First-principles data

compound  system  method  remark  result
amorphous InGaZnO4  Ga atom (bonded to 4 O; 3.46 Å from the defect) at an O vacancy (charge 0; the missing O was bonded to 2 In and 1 Zn; nearest metals Zn at 1.7 Å, In at 1.8 Å, In at 2.2 Å, Zn at 2.7 Å and Zn at 3.1 Å)  DFT-r2SCAN  not checked against measurements; a learned potential made the glass; with the core hole its sign may differ  Ga 1s BE shift (initial state only) vs. mean Ga BE of the defect-free film -0.04 eV; initial-state Ga 1s core-level shift (CLS) from the same atom's binding energy in the pristine structure 0.01 eV
amorphous In-Ga-Zn oxide (In:Ga:Zn = 2:1:1)  Ga atom (bonded to 4 O; 2.65 Å from the defect) at interstitial H (charge -1; as H on metal; nearest metals In at 1.8 Å, Ga at 2.6 Å, Zn at 2.7 Å, Zn at 2.7 Å and In at 2.7 Å)  DFT-r2SCAN  not checked against measurements; a learned potential made the glass; usually not the lowest form at this charge; includes a lasting rearrangement of the glass; without the cell's charged background, about 0.2 eV higher per unit of positive charge; with the core hole its sign may differ  Ga 1s BE shift (initial state only) vs. mean Ga BE of the defect-free film -0.45 eV; initial-state Ga 1s core-level shift (CLS) from the same atom's binding energy in the pristine structure -0.26 eV
amorphous In-Ga-Zn-O (In:Ga:Zn = 1:3:2)  Ga atom (bonded to 4 O; 3.38 Å from the defect) at interstitial H (charge +1; as a hydroxyl; nearest metals Ga at 2.3 Å, Zn at 2.4 Å, Ga at 3.3 Å, Zn at 3.3 Å and Zn at 3.4 Å)  DFT-r2SCAN  not checked against measurements; a learned potential made the glass; without the cell's charged background, about 0.2 eV higher per unit of positive charge; with the core hole its sign may differ  Ga 1s BE shift (initial state only) vs. mean Ga BE of the defect-free film 0.52 eV; initial-state Ga 1s core-level shift (CLS) from the same atom's binding energy in the pristine structure 0.05 eV
amorphous In-Ga oxide (In:Ga = 1:5)  Ga atom (bonded to 4 O; 3.03 Å from the defect) at interstitial H (charge -1; as H on metal; nearest metals Ga at 1.5 Å, Ga at 2.5 Å, In at 2.5 Å, Ga at 3.0 Å and Ga at 3.2 Å)  DFT-r2SCAN  not checked against measurements; a learned potential made the glass; usually not the lowest form at this charge; includes a lasting rearrangement of the glass; without the cell's charged background, about 0.2 eV higher per unit of positive charge; with the core hole its sign may differ  Ga 1s BE shift (initial state only) vs. mean Ga BE of the defect-free film 0.36 eV; initial-state Ga 1s core-level shift (CLS) from the same atom's binding energy in the pristine structure 0.11 eV
amorphous Ga2O3  Ga atom (bonded to 5 O; to 4 O without the defect; 1.83 Å from the defect) at an O vacancy (charge +2; the missing O was bonded to 3 Ga; nearest metals Ga at 1.8 Å, Ga at 2.2 Å, Ga at 2.4 Å, Ga at 2.4 Å and Ga at 3.2 Å)  DFT-r2SCAN  not checked against measurements; a learned potential made the glass; includes a lasting rearrangement of the glass; without the cell's charged background, about 0.2 eV higher per unit of positive charge; with the core hole its sign may differ  Ga 1s BE shift (initial state only) vs. mean Ga BE of the defect-free film 0.11 eV; initial-state Ga 1s core-level shift (CLS) from the same atom's binding energy in the pristine structure 0.20 eV
amorphous In-Ga-Zn-O (In:Ga:Zn = 5:1:3)  Ga atom (bonded to 4 O; 2.98 Å from the defect) at interstitial H (charge -1; as a hydroxyl; nearest metals Zn at 2.3 Å, Zn at 2.6 Å, Zn at 2.6 Å, In at 2.7 Å and Ga at 3.0 Å)  DFT-r2SCAN  not checked against measurements; a learned potential made the glass; it may ionize in a larger cell; metals trap two of the electrons, and in HSE06 such forms are almost never as stable as charge +1; without the cell's charged background, about 0.2 eV higher per unit of positive charge; with the core hole its sign may differ  Ga 1s BE shift (initial state only) vs. mean Ga BE of the defect-free film 0.28 eV; initial-state Ga 1s core-level shift (CLS) from the same atom's binding energy in the pristine structure 0.08 eV
non-crystalline In-Ga oxide of metal composition In:Ga = 2:1  Ga atom (bonded to 4 O; 2.51 Å from the defect) at an O vacancy holding one H (charge +1; as H on metal; the missing O was bonded to 1 In and 2 Ga; nearest metals Ga at 2.1 Å, Ga at 2.5 Å, In at 3.1 Å, Ga at 3.2 Å and Ga at 3.6 Å)  DFT-r2SCAN  not checked against measurements; a learned potential made the glass; without the cell's charged background, about 0.2 eV higher per unit of positive charge; with the core hole its sign may differ  Ga 1s BE shift (initial state only) vs. mean Ga BE of the defect-free film 0.41 eV; initial-state Ga 1s core-level shift (CLS) from the same atom's binding energy in the pristine structure 0.46 eV
amorphous In-Ga-Zn-O (In:Ga:Zn = 2:2:1)  Ga atom (bonded to 4 O; 3.30 Å from the defect) at interstitial H (charge -1; as a hydroxyl; nearest metals In at 2.6 Å, In at 2.6 Å, In at 2.8 Å, Zn at 3.1 Å and In at 3.2 Å)  DFT-r2SCAN  not checked against measurements; a learned potential made the glass; metals trap two of the electrons, and in HSE06 such forms are almost never as stable as charge +1; includes a lasting rearrangement of the glass; without the cell's charged background, about 0.2 eV higher per unit of positive charge; with the core hole its sign may differ  Ga 1s BE shift (initial state only) vs. mean Ga BE of the defect-free film 0.27 eV; initial-state Ga 1s core-level shift (CLS) from the same atom's binding energy in the pristine structure -0.05 eV
amorphous In-Ga-Zn-O (In:Ga:Zn = 1:4:1)  Ga atom (neighbours O at 1.83, 1.85, 1.87 and 1.89 Å; nearest metal Zn at 3.06 Å), defect-free quenched configuration #2  DFT-r2SCAN  not checked against measurements; a learned potential made the glass  Ga 1s BE shift (initial state only) vs. mean Ga BE of the defect-free film -0.02 eV
amorphous In-Ga-Zn oxide (In:Ga:Zn = 2:3:1)  Ga atom (bonded to 4 O; 3.52 Å from the defect) at an O vacancy holding two H (charge +2; as one H on metal and a hydroxyl; the missing O was bonded to 1 In and 2 Ga; nearest metals Ga at 2.0 Å, In at 2.0 Å, Ga at 2.5 Å, Zn at 3.5 Å and Ga at 3.5 Å)  DFT-r2SCAN  not checked against measurements; a learned potential made the glass; without the cell's charged background, about 0.2 eV higher per unit of positive charge; with the core hole its sign may differ  Ga 1s BE shift (initial state only) vs. mean Ga BE of the defect-free film -0.17 eV; initial-state Ga 1s core-level shift (CLS) from the same atom's binding energy in the pristine structure 0.07 eV
amorphous In-Ga-Zn-O (In:Ga:Zn = 1:2:1)  Ga atom (bonded to 4 O; 3.17 Å from the defect) at an O vacancy holding two H (charge +2; as one H on metal and a hydroxyl; the missing O was bonded to 2 In, 1 Ga and 1 Zn; nearest metals Zn at 2.0 Å, Ga at 2.1 Å, In at 2.5 Å, In at 2.9 Å and Ga at 3.2 Å)  DFT-r2SCAN  not checked against measurements; a learned potential made the glass; without the cell's charged background, about 0.2 eV higher per unit of positive charge; with the core hole its sign may differ  Ga 1s BE shift (initial state only) vs. mean Ga BE of the defect-free film 0.20 eV; initial-state Ga 1s core-level shift (CLS) from the same atom's binding energy in the pristine structure 0.18 eV
amorphous In-Ga oxide (In:Ga = 1:1)  Ga atom (neighbours O at 1.80, 1.86 and 1.89 Å; H at 1.63 Å; nearest metal Ga at 2.83 Å; 1.63 Å from the defect) at an O vacancy holding two H (charge 0; as two H on metals; the missing O was bonded to 1 In and 2 Ga; nearest metals Ga at 1.9 Å, Ga at 2.0 Å, In at 2.2 Å, In at 3.2 Å and Ga at 3.2 Å)  DFT-r2SCAN  not checked against measurements; a learned potential made the glass; with the core hole its sign may differ  Ga 1s BE shift (initial state only) vs. mean Ga BE of the defect-free film 0.11 eV; initial-state Ga 1s core-level shift (CLS) from the same atom's binding energy in the pristine structure 0.08 eV